First-principles data

compound	functional	remark	distance to the nearest C atom (at its lowest site) [Å]	height above the clean surface's outermost atom (at its lowest site) [Å]	Bader charge (at its lowest site) [e]	magnitude of its Hirshfeld spin moment (at its lowest site) [μB]
a single Nb adatom on graphene	r²SCAN+rVV10	functionals disagree on its spin	2.37	1.99	0.68	3.48